Calculated properties

Within rVV10, Mo substituting for Sn in 4H-SnS2 in P63mc (1 in 8) (remark: doubtful) is found to have a substitution energy of -0.1 eV.
Within r²SCAN+D3(BJ)-ATM+SOC, ordered SrS0.25Se0.75 in P2/c, No. 13 is found to have a calculated smallest direct gap of 2.586 eV.
Within HSE06+D3(BJ), a free-standing 2D crystal of ZrSn4S10 in C2/m, No. 12 (number of layers: 2) is found to have a calculated band gap of 1.8 eV.
The (010) face of AuAg5Zn6 in Cmmm, No. 65 (6.6 Å thick) was studied in DFT (PBEsol), where its calculated band gap equals 0.0 eV.